crystal  space group  case  method  result
RaMnTeO₆  P312  neutral Arᵢ, supercell size: 27 atoms  DFT (PBEsol)  calculated largest energy gap near the Fermi level 0.963 eV; calculated ε(lowest unoccupied) − ε(highest occupied) 0.963 eV
La4InCl5  P-1  -  r2SCAN meta-GGA  lattice constant a 4.079 angstrom; length of lattice vector b 9.049 angstrom; c-axis length 9.398 angstrom
Pd₁₃Sn₂  P-1  neutral Pd_{Sn}, supercell size: 30 atoms  r2SCAN meta-GGA  average outward relaxation of the first-neighbor shell around the defect -0.007 angstrom; maximum change in position of a host atom 0.025 angstrom
VMoNi₈  P4/m  -  HSE06 hybrid DFT  calculated band gap 0.00 eV